* ZrSi (Cmcm), 0.2 at.% excess Si: RPBE + dilute-defect thermodynamics (remark: the same calculation in r2SCAN missed its lab check on diffusion in compounds; a lower path may exist) Q$_{eff}$ for Zr interstitial-mediated diffusion, ∥ b, 300 °C (E$_f$ + E$_m$) 10.64 eV